LC-ωPBE-D3(BJ)/SMD//B3LYP-D4 predicts that the aqueous reaction in which the HO2⁻ anion oxidizes the silicon–germanium bond of the SiGe model cluster SiH3-GeH3 (1 M etchant, +3 explicit H2O, multi-step oxidation) (remark: this method missed its lab check; the change with temperature is unreliable; ωB97M-V's barriers for Ge and SiGe are far above those from measured etch rates) has a log10 of the Eyring rate constant per bond (s⁻¹) at 80 °C and 1 M etchant of 0.9.
LC-ωPBE-D3(BJ)/SMD//B3LYP-D4 gives silicon nitride Si-N scission by OH⁻ with N(CH3)4⁺ (aqueous, cluster model Si(NH2)3-NHSiH3) (reactants plus 3 explicit H2O, preformed etchant complex conc. 1 M, associative mechanism) (remark: this method missed its lab check; the change with temperature is unreliable; ωB97M-V's Si-N barriers are far below those from measured etch rates) a log₁₀(k_TST/s⁻¹) per bond (80 °C, [preassociated etchant] = 1 M) of 0.2.
LC-ωPBE-D3(BJ)/SMD//B3LYP-D4 predicts that aqueous Ga-O scission with HF2⁻ as the etching species (Ga(OH)F(H2O)-OGa(OH)2(H2O) cluster for Ga2O3) (3 additional explicit water molecules, 1 M etchant, pathway in which the metal first binds the incoming group) (remark: this method missed its lab check; the change with temperature is unreliable; the metal has fewer neighbors than in many solids, so may react far more easily than its film; the metal may hold too few waters; ωB97M-V's barriers on metals are below measured ones; forms with a further bridge, which can be much lower, were left out) has a log10 of the Eyring rate constant per bond (s⁻¹) at 80 °C and 1 M etchant of 7.4.
r2SCAN-D4/SMD//B3LYP-D4 gives the aqueous cleavage of the Si-O bond of Si(OPO(OH)2)(OSiH3)2-OSiH3 (a cluster model of SiO2) by HF (associative pathway, 3 additional explicit waters, etchant concentration 1 mol/L) (remark: this method missed its lab check; the change with temperature is unreliable) a log10 of the Eyring rate constant per bond (s⁻¹) at 80 °C and 1 M etchant of 8.0.
DLPNO-CCSD(T)/CBS//B3LYP-D4 plus ωB97M-V/SMD solvation predicts that water-induced Ga–P bond scission in aqueous Ga(OH)2(H2O)-PH2 (a molecular model of GaP) (hydrolysis in pure water, 2 additional explicit water molecules) (remark: this method missed its lab check; the change with temperature is unreliable; the metal has fewer neighbors than in many solids, so may react far more easily than its film; the metal may hold too few waters; ωB97M-V's barriers on metals are below measured ones) has a log10(k_Eyring/s⁻¹) per bond at 80 °C in pure water of 0.1 and a log10(k_Eyring/s⁻¹) per bond at 160 °C in pure water of 0.7.
ωB97M-V/C-PCM//B3LYP-D4 gives the breaking of the silicon-silicon bond in Si(OH)3-SiH3 (a molecular model of silicon) by liquid water (extra explicit H2O: 3, medium: pure water, mechanism: associative) (remark: this method missed its lab check; the change with temperature is unreliable) a log10(k_Eyring/s⁻¹) per bond at 80 °C in pure water of -3.9 and a log10(k_Eyring/s⁻¹) per bond at 160 °C in pure water of -2.5.
r2SCAN-D4/SMD//B3LYP-D4 gives the aqueous cleavage of the Hf-O bond of Hf(OH)3-OAl(OH)2(H2O) (a cluster model of doped or mixed HfO2) by HF2⁻ (3 further explicit waters, etchant at 1 mol/L, a path on which the metal first binds the new group) (remark: this method missed its lab check; the change with temperature is unreliable; the metal has fewer neighbors than in many solids, so may react far more easily than its film; the metal may hold too few waters; ωB97M-V's barriers on metals are below measured ones; forms with a further bridge, which can be much lower, were left out) a log10 of the Eyring rate constant per bond (s⁻¹) at 80 °C and 1 M etchant of 4.8.
DLPNO-CCSD(T)/CBS//B3LYP-D4 plus ωB97M-V/SMD solvation predicts that aqueous B-O scission with OH⁻ as the etching species (B(OH)2-OB(OH)2 cluster for B2O3) (associative pathway, 3 additional explicit waters, etchant concentration 1 mol/L) (remark: this method missed its lab check; the change with temperature is unreliable) has a log10 of the Eyring rate constant per bond (s⁻¹) at 80 °C and 1 M etchant of 6.0.
ωB97M-V/C-PCM//B3LYP-D4 predicts that aqueous-phase Si–N bond breaking by H3PO4 in silicon nitride modeled by the Si(OH)3-NHSiH3 cluster (associative pathway, 3 additional explicit waters, etchant concentration 1 mol/L) (remark: this method missed its lab check; the change with temperature is unreliable; ωB97M-V's Si-N barriers are far below those from measured etch rates) has a log10 of the Eyring rate constant per bond (s⁻¹) at 80 °C and 1 M etchant of 5.1 and a log10 of the Eyring rate constant per bond (s⁻¹) at 160 °C and 1 M etchant of 4.4.
LC-ωPBE-D3(BJ)/SMD//B3LYP-D4 gives the aqueous cleavage of the Si-O bond of Si(CH3)3-OSi(OH)3 (a cluster model of a silylated oxide or low-k film) by water (helped by NH4⁺) (3 additional explicit water molecules, 1 M etchant, direct pathway without adduct formation) (remark: this method missed its lab check; the change with temperature is unreliable) a log10 of the Eyring rate constant per bond (s⁻¹) at 80 °C and 1 M etchant of -8.1.
r2SCAN-D4/SMD//B3LYP-D4 gives the aqueous cleavage of the Si-H bond of Si(SiH3)(CH3)(OH)-H (a cluster model of silicon with carbon) by HF (associative pathway, 3 additional explicit waters, etchant concentration 1 mol/L) (remark: this method missed its lab check; the change with temperature is unreliable) a log10 of the Eyring rate constant per bond (s⁻¹) at 80 °C and 1 M etchant of 2.1.
ωB97M-V/C-PCM//B3LYP-D4 gives aqueous-phase Si–N bond breaking by HF in silicon nitride modeled by the Si(NH2)3-NHSiF3 cluster (associative pathway, 3 additional explicit waters, etchant concentration 1 mol/L) (remark: this method missed its lab check; the change with temperature is unreliable; probably overstates the barrier, as another protonated group would leave first; ωB97M-V's Si-N barriers are far below those from measured etch rates) a log10 of the Eyring rate constant per bond (s⁻¹) at 80 °C and 1 M etchant of 0.1.
ωB97M-V/C-PCM//B3LYP-D4 gives the aqueous cleavage of the Ge-O bond of Ge(OH)F2-OGe(OH)3 (a cluster model of GeO2) by OH⁻ (3 further explicit waters, etchant at 1 mol/L, associative path) (remark: this method missed its lab check; the change with temperature is unreliable) a log10 of the Eyring rate constant per bond (s⁻¹) at 80 °C and 1 M etchant of 3.8.
r2SCAN-D4/SMD//B3LYP-D4 gives Si nitride Si-N bond cleavage by OH⁻ (Si(OH)3-NH2 cluster, aqueous phase) (1 further explicit water, etchant at 1 mol/L, associative path) (remark: this method missed its lab check; the change with temperature is unreliable; with so few waters the separated reactants lie too high, so the etchant seems too reactive; ωB97M-V's Si-N barriers are far below those from measured etch rates) a log10 of the Eyring rate constant per bond (s⁻¹) at 80 °C and 1 M etchant of 5.7.
ωB97M-V/C-PCM//B3LYP-D4 predicts that silicon–carbon bond scission by the OH⁻ ion in water for SiC or SiCO modeled as the cluster Si(OH)3-CH2SiH3 (1 further explicit water, etchant at 1 mol/L, associative path) (remark: this method missed its lab check; the change with temperature is unreliable; with so few waters the separated reactants lie too high, so the etchant seems too reactive) has a log10 of the Eyring rate constant per bond (s⁻¹) at 80 °C and 1 M etchant of 1.2.
r2SCAN-D4/SMD//B3LYP-D4 gives the aqueous cleavage of the Si-H bond of Si(GeH3)F2-H (a cluster model of SiGe) by F⁻ (3 further explicit waters, etchant at 1 mol/L, associative path) (remark: this method missed its lab check; the change with temperature is unreliable) a log10 of the Eyring rate constant per bond (s⁻¹) at 80 °C and 1 M etchant of 2.9.